| formula | space group | case | theory | remark | result |
|---|---|---|---|---|---|
| alpha-plumbic oxide | - | - | r2SCAN + SOC | The undoped crystal's own electrons and holes change the coefficient by 10 μV/K or more up to 10²¹ per cm³ at 300 K, up to 10²¹ at 600 K and up to 10²¹ at 900 K, and the second set's often at heavier doping and lower temperature too. Those values, of which some even have their sign reversed, hang on the overlap, and on giving electrons and holes the same relaxation time. r2SCAN can close a real gap | intrinsic charge-carrier density (n$_i$, 300 K) 2.3e+19 per cm³; intrinsic charge-carrier density (n$_i$, 600 K) 6.3e+19 per cm³; intrinsic charge-carrier density (n$_i$, 900 K) 1.1e+20 per cm³ |
| BaCa$_2$MgSi$_2$O$_8$ | P-3 | temperature: 600 K | r2SCAN | - | single-grain lattice thermal conductivity κ$_l$ (a axis, 100 nm grain) 1.7 W/mK; intragrain lattice thermal conductivity along b for a grain size of 100 nm 1.7 W/mK; c-axis lattice thermal conductivity of a single 100 nm grain 2.1 W/mK |
| Hf3AlN | Cmcm | - | r2SCAN | - | average vibrational frequency of the hafnium atoms 131 cm^-1; average vibrational frequency of the aluminum atoms 294 cm^-1; average vibrational frequency of the nitrogen atoms 489 cm^-1 |
| Ag$_5$BiSe$_4$ | Immm | - | HSE06 + SOC | - | intrinsic charge-carrier density (n$_i$, 300 K) 1.2e+16 per cm³; intrinsic charge-carrier density (n$_i$, 600 K) 1.7e+18 per cm³; intrinsic charge-carrier density (n$_i$, 900 K) 1.2e+19 per cm³ |
| BaLaAgS3 | Pnma | - | r2SCAN+rVV10 | - | maximum phonon wavenumber 280 cm^-1; highest longitudinal-optic mode frequency at the Brillouin zone centre 280 cm^-1; DOS-weighted average phonon frequency ω$_{av}$ 154 cm^-1; equivalent Debye temperature for the first phonon frequency moment 295 K; widest phononic band gap 18 cm^-1; phonon zero-point energy E$_{ZP}$ 28.6 meV per atom |
| AgCuHgSiSe4 | I-4 | - | r2SCAN | - | average on-site force constant of Ag 52 N/m; average on-site force constant of Cu 62 N/m; average on-site force constant of Hg 54 N/m; average on-site force constant of Si 211 N/m; average on-site force constant of Se 130 N/m |
| Y4CrOS6 | Pmn21 | - | r2SCAN and HSE06 | has imaginary modes | electronic dielectric constant 6.58; refraction index 2.57; n$_{max}$ − n$_{min}$ 0.059; sub-gap reflectivity R 0.193; α$_{el}$ 36.2 Å³ per formula unit; highest LO frequency of the IR-active modes 472 cm^-1 |
| Hg4Te3S | P-4m2 | electrons | HSE06 + SOC | - | absolute Seebeck coefficient S(T = 600 K) at doping level N = 1e+18 cm⁻³ -77 μV K⁻¹; absolute Seebeck coefficient S(T = 600 K) at doping level N = 1e+19 cm⁻³ -92 μV K⁻¹ |
| BiInSe$_2$ | R3m | temperature: 300 K | r2SCAN+rVV10 | - | upper cut-off frequency enclosing 50% of the integrated spectral thermal conductivity κ(ω) 27 cm^-1; upper cut-off frequency enclosing 90% of the integrated spectral thermal conductivity κ(ω) 81 cm^-1 |
| R-manganese(IV) oxide | - | temperature: 300 K | r2SCAN+U | - | median MFP of heat-carrying phonons 98 nm; median group velocity of heat-carrying phonons 4.1 km s⁻¹; median relaxation time of heat-carrying phonons 20 ps |
| RhHf$_2$N$_2$ | I4/mmm | - | r2SCAN | - | λ 0.35; relative contribution of the three lowest phonon branches to λ 47 %; superconducting transition temperature 0.00 K; T$_c$^aniso 0.48 K; phonon-enhanced Sommerfeld coefficient 4.1 mJ/(K² mol of formula units); N(E$_F$) for both spins 0.26 per eV per atom |
| Sr4Fe4O11 | Cmmm | at 300 K | r2SCAN+U | - | single-grain lattice thermal conductivity κ$_l$ (a axis, 100 nm grain) 2.8 W/mK; intragrain lattice thermal conductivity along b for a grain size of 100 nm 2.8 W/mK; c-axis lattice thermal conductivity of a single 100 nm grain 2.9 W/mK |
| BaMgSi | Pnma | - | r2SCAN | - | vibrational Helmholtz free energy at 50 K 29 meV per atom; vibrational Helmholtz free energy at 100 K 24 meV per atom; vibrational Helmholtz free energy at 200 K 4 meV per atom; vibrational Helmholtz free energy at 298 K -28 meV per atom; vibrational Helmholtz free energy at 600 K -168 meV per atom; vibrational Helmholtz free energy at 1000 K -414 meV per atom |
| Ba$_6$Ni$_7$F$_{26}$ | Immm | - | HSE06 | - | electronic dielectric constant 2.45; refraction index 1.57; n$_{max}$ − n$_{min}$ 0.013; sub-gap reflectivity R 0.049; α$_{el}$ 41.9 Å³ per formula unit |
| TbFeO3 | Pnma | at 300 K | r2SCAN+U | - | κ$_{lat}$ 5.7 W/mK; κ$_L$ (isotopically pure) 5.8 W/mK; lattice thermal conductivity of a polycrystal with 100 nm grains 3.7 W/mK; lattice thermal diffusivity α$_L$ 2.0 mm²/s; heat capacity at constant volume (C$_v$) 2.91 MJ/(m³ K); mode-heat-capacity-weighted average anharmonic linewidth as a percentage of frequency 2.4 |
| Al$_2$TeS$_4$ | I4/m | temperature: 300 K | r2SCAN | - | single-grain lattice thermal conductivity κ$_l$ (a axis, 100 nm grain) 3.4 W/mK; intragrain lattice thermal conductivity along b for a grain size of 100 nm 3.4 W/mK; c-axis lattice thermal conductivity of a single 100 nm grain 4.9 W/mK |